cubic silicon (Si) [Fd-3m], vacancy-type Frank partial with interstitial Al at its core,, Burgers vector 1/3⟨111⟩, line along ⟨110⟩, fault plane (111), core structure: 5/7 ring, with every atom fourfold, one defect per 15.4 Å of line
functional: r2SCAN meta-GGA
remark: this method missed its lab check
binding energy to the dislocation (positive = attractive) for a mid-gap Fermi level, charge state 0 at the core and +1 in the bulk: 1.59 eV
segregation energy to the dislocation for charge state +1, sign chosen so that positive means attraction: 1.45 eV

a single Ru adatom on Co(0001) with Mn in a quarter of its top layer
functional: RPBE
remark: the program warned about an electronic state; functionals disagree on its spin; the added element's arrangement is assumed
shortest distance to an Mn atom at the transition state of the lowest-barrier hop: 2.28 angstrom
z_TS − z_top(clean) for the lowest-barrier hop: 1.43 angstrom
Bader partial charge at the lowest-barrier hop's transition state: -0.23 e
adatom local spin magnetic moment, magnitude, by Hirshfeld analysis at the saddle of the minimum-barrier hop: 1.35 μB

amorphous InGaZnO4 of low density (5.24 g/cm³), Ga atom (bonded to 4 O; 3.27 Å from the defect) at interstitial H (charge +1; as a hydroxyl; nearest metals Ga at 2.3 Å, Zn at 2.6 Å, Zn at 2.8 Å, Ga at 3.3 Å and In at 3.5 Å)
functional: r2SCAN meta-GGA
remark: not checked against measurements; a learned potential made the glass; without the cell's charged background, about 0.2 eV higher per unit of positive charge; with the core hole its sign may differ
initial-state Ga 1s binding energy relative to the average for gallium in the defect-free film: -0.20 eV
defect-induced initial-state shift in the Ga 1s binding energy of the same atom: 0.03 eV

cubic copper (Cu) [Fm-3m], manganese impurity atom on the (111) facet, unreconstructed, with the A step (close-packed, with a square microfacet), on the vicinal (557) surface with terraces 12.4 Å wide, one Mn per 7.6 Å of step, with Mn in place of a top-layer Cu atom in the terrace's middle
functional: DFT (PBEsol)
remark: converged only to about 0.04 eV
WF shift vs. the pristine surface: 0.03 eV

a free-standing (001) film of 2 cation layers cut from tetragonal (P42/nmc) ZrO2, indexed on a 3.6 × 3.6 × 5.2 Å cell, in-plane lattice relaxed, with areas as cut, bare
functional: PBEsol on r²SCAN+rVV10 geometries
remark: not checked against measurements
surface energy per unit area (mean of both faces): 0.70 J/m^2
E − E(bulk monoclinic P21/c): 639.7 meV per cation
bulk energy of the parent phase with respect to monoclinic P21/c bulk: 78.7 meV per cation
absolute difference in E_vac between the top and bottom surfaces: 0.00 eV

OH-terminated a-SiO2 with 2.8 HCl/nm² adsorbed (rearranged structure), reaction HCl(g) → HCl(surface, split or whole), 1.45 nm² cell
functional: RPBE//r²SCAN+rVV10
remark: not checked against measurements; a rebuilt layer, which a real surface needn't reach; one patch of a glass that a learned potential made
average reaction energy from zero to this coverage: -0.18 eV
mean ΔE_rxn from 1.4 nm⁻² up to this coverage: -0.06 eV

H-loss channel forming ZrHF2⁻ in DEA to gaseous ZrH2F2
functional: CCSD(T)//ωB97X-D3(BJ)
remark: not checked against measurements
thermochemical threshold at 0 K: 2.22 eV

MoP [P-6m2], free-standing 1.75 nm thick (0001) film, 11 atomic layers, both faces Mo-terminated, with 5.5 N atoms/nm² adsorbed in an ordered layer on the top face, 300 K, current along [1-100]
functional: PBEsol + non-self-consistent spin-orbit coupling on rescaled r²SCAN geometries
remark: not checked against measurements
conductance per unit width in the ballistic limit: 10.6 G₀/nm
area-normalized ballistic conductance: 0.474 ×10¹⁵ S/m²
specific ballistic conductance (G/A) divided by its bulk value: 0.765
conductivity normalised by its bulk value at the same constant τ: 0.406
ballistic conductance ratio G/G_clean (same crystallographic direction): 0.763

hexagonal tungsten carbide (WC) [P-6m2], WC-type structure, in shear on (10-10) along [-12-10], other stresses relaxed
functional: DFT (PBEsol)
true shear stress τ at γ = 21%: 40.3 GPa
true shear stress τ at γ = 24.5%: 42.5 GPa
true shear stress τ at γ = 28%: 42.6 GPa
true shear stress τ at γ = 29.8%: 42.0 GPa
true shear stress τ at γ = 31.5%: 40.9 GPa

reaction Sc(acac)3* → Sc(CH3C(O)CHC(CH2)O)(acac)2* + H* on Al/Sc-terminated Al3Sc(111), acac: acetylacetonate
functional: harmonic transition-state theory on RPBE//rev-vdW-DF2
log10(k_rev/s⁻¹) at 300 °C, per site at unit coverages: 5.0
log10 of the reactive sticking coefficient at 300 °C: -25.4

amorphous In-Ga-Zn oxide (In:Ga:Zn = 2:2:1), Ga atom (bonded to 4 O; 3.82 Å from the defect) at interstitial H (charge -1; as H on metal; nearest metals Ga at 1.6 Å, In at 2.5 Å, Zn at 3.3 Å, Zn at 3.3 Å and In at 3.3 Å)
functional: HSE06 on r²SCAN geometries
remark: such values missed their lab check; a learned potential made the glass; usually not the lowest form at this charge
C_Q(⁷¹Ga): -17.6 MHz

monoclinic hafnium oxide [P21/c], Rh interstitial, net spin 0 μB at charge +1 and 1 μB at charge 0
functional: r2SCAN meta-GGA
remark: one charge is never the lowest (negative U); the host also self-traps holes; such barriers missed their lab check, and real ones can be far lower
classical hole trapping barrier from configuration-coordinate potential energy curves, defect charge 0 before capture: 0.89 eV